Simulation summary

Calculations on an In atom (bonded to 5 O; 3.17 Å from the defect) at interstitial H (charge -1; as a hydroxyl; nearest metals Ga at 2.3 Å, Ga at 2.5 Å, In at 2.7 Å, In at 2.9 Å and Ga at 2.9 Å) in a-InGaZnO$_4$ cooled at a rate of 3 × 10¹² K/s with LAK on r²SCAN geometries (remark: such values missed their lab check, which had only other elements; a learned potential made the glass; it may ionize in a larger cell; metals trap two of the electrons, and in HSE06 such forms are almost never as stable as charge +1; includes a lasting rearrangement of the glass) yield a nuclear quadrupole interaction constant C_Q(¹¹⁵In) of 329 MHz.